Simulation summary

Q: What does r2SCAN+rVV10 give for the reaction Hf(OCH3)* + F* + CH3OH(g) → Hf(OCH3)2* + HF(g) at the added Hf atom (originally bonded to 6 F) on HfF4(100) carrying one additional HfF4 formula unit (1.52 nm² surface cell) (remark: not checked against measurements)?
A: The reaction energy of the ligand's uptake is 0.06 eV.

Task: estimate the DFT (r2SCAN) result for Si on Hf's site next to Ti on Hf's site in HfO2 [Pca21] (in its lowest form at each charge) (remark: not checked against measurements).
Answer: relaxation volume (charge 0) -5.0 Å³, slope of the formation energy with tensile biaxial strain in the (001) plane (charge 0) -14 meV/% and slope of the formation energy with tensile strain under uniaxial stress along [100] (charge 0) -104 meV/%

Q: What does ωB97X-D3(BJ) give for the gas-phase reaction of Pt(CH3)2(cod) with GeH4 to give PtH(GeH3)(CH3)2(cod) (cod: 1,5-cyclooctadiene) (remark: the path may end in a higher isomer of the product)?
A: The Hirshfeld charge on the Pt in the product is 0.42 e.

Task: estimate the LAK on r2SCAN geometries result for c-Ge (Fd-3m) at a substitutional Be doping level of 6.8×10²⁰ cm⁻³ (atomic fraction 1.56%) (regularly spaced neutral dopants, constrained to the pristine r2SCAN cell, no SO coupling, CBM assigned to the L point) (remark: the same calculation in HSE06 missed its lab check).
Answer: rise of the absorption edge 0.847 eV, optical effective mass of the holes 0.329 m_e and unscreened plasma energy 2.39 eV

Q: What does DFT (r2SCAN) give for a defect pair of a C monovacancy and H in an interstitial position in 4H-SiC (C(h) site, total magnetization 0 μ_B (q = +3) and 1 μ_B (q = +2), metastable structure at q = +3) (remark: one charge is never the lowest (negative U); this method missed its lab check)?
A: The transition level above valence band (+3/+2) is 0.40 eV and the transition level below conduction band (+3/+2) is 2.20 eV.

Q: What does DFT (r2SCAN) give for a defect pair of Zr at the Y position and H in an interstitial position in cubic Y2O3 (charge -1, C1 symmetry, atom: the defect's H, with 4 Y and 6 O as neighbours)?
A: The on-site force constant (stiffest axis, with all other atoms held) is 5.11 eV/Å², the on-site force constant (middle axis, with all other atoms held) is 4.51 eV/Å², the on-site force constant (softest axis, with all other atoms held) is 3.21 eV/Å² and the harmonic zero-point energy with H less that with D is 58 meV.

Task: estimate the rev-vdW-DF2 result for an ordered monolayer of the amine C18H39N (R-NH2 → RNH2*, R = octadecyl) on unmodified platinum (111) (areal density 5 nm⁻², 1-molecule supercell) (remark: this kind of calculation missed its lab check; such tilts were far too large).
Answer: tilt of the tails from the surface normal 33 degrees

Task: estimate the DFT (r2SCAN) result for an O atom (bonded to 1 Ga and 2 Zn; 3.14 Å from the defect) at an O vacancy with one H 2.1 Å away (charge -1; as H on metal; the missing O was bonded to 1 Ga and 3 Zn; the metals nearest to the vacant site are Ga at 1.5 Å, Zn at 1.7 Å, Zn at 1.8 Å, Zn at 2.0 Å and Zn at 3.3 Å) in amorphous In-Ga-Zn-O (In:Ga:Zn = 1:1:2) (remark: such values missed their lab check; a learned potential made the glass; it may ionize in a larger cell; metals trap two of the electrons, and in HSE06 such forms are almost never as stable as charge +1).
Answer: quadrupole coupling C_Q of ¹⁷O 4.88 MHz and field-gradient asymmetry η 0.41